With r2SCAN+rVV10, we obtain for the reaction OH* + N2H4 → NHNH2* + H2O (surface group's replacement) on hydroxylated β-Ga2O3(010), with 5.8 terminal OH and 5.8 bridging OH per nm² (1.37 nm² cell) a TS distance between the H and O atoms that become bonded of 1.10 Å, a TS distance between the Ga and N atoms that become bonded of 1.99 Å, a d(N–H) at the TS (bond cleaved) of 1.47 Å, a d(Ga–O) at the TS (bond cleaved) of 2.24 Å and a lower bound on the TS imaginary frequency of 310 1/cm.